Computed values

Formula & Functional & Remark & Hopping barrier on the upper terrace [eV] & Hopping barrier along the step's foot [eV] & Barrier for descending the step by a hop, from its upper edge [eV] & Ehrlich-Schwoebel barrier by a hop (descent saddle less terrace saddle) [eV] & Barrier for descending the step by exchange, from its upper edge [eV] & Ehrlich-Schwoebel barrier by exchange (descent saddle less terrace saddle) [eV] \\
\hline
one adsorbed Rh atom at a B-type step (triangular microfacet) of Rh(111) with an alternating Rh–Cu step edge & DFT (PBEsol) & the same calculation in r2SCAN+rVV10 missed its lab check on barriers; the adatom is metastable, as it's lower once it enters or rearranges the surface; the added element's arrangement is assumed & 0.215 & 0.628 & 1.026 & 0.762 & 0.144 & -0.119 \\
isolated Pt adatom at the B-type step (triangular microfacet) on Cu(111) & RPBE & the same calculation in r2SCAN+rVV10 missed its lab check on barriers; the adatom is metastable, as it's lower once it enters or rearranges the surface & 0.035 & 0.481 & 0.804 & 0.640 & 0.031 & -0.133 \\
one adsorbed Ir atom at an A-type step (square microfacet) of Ir(111) with an alternating Ir–Ta step edge & r2SCAN+rVV10 & this method missed its lab check on barriers; the added element's arrangement is assumed & 0.462 & 1.364 & 0.595 & -0.769 & 0.510 & -0.855 \\